{"compound": "TiNH", "space_group": "F-43m, #216", "method": "r2SCAN+rVV10", "ΔEf [eV per atom]": -1.03}
{"compound": "Zn3S2F2", "space_group": "C2/c", "method": "r2SCAN+rVV10", "ΔEf [eV per atom]": -1.64}
{"compound": "Cs5Mo4O13(OH)3", "space_group": "P1, #1", "method": "DFT (r2SCAN)", "ΔEf [eV per atom]": -2.00}
{"compound": "LiBeN", "space_group": "P4/nmm, #129", "method": "DFT (r2SCAN)", "ΔEf [eV per atom]": -0.97}